DFT results

At the SCAN level, Bi1 Br1 Hg2 (R3m) shows a calculated VBM–CBM gap of 0.00 eV.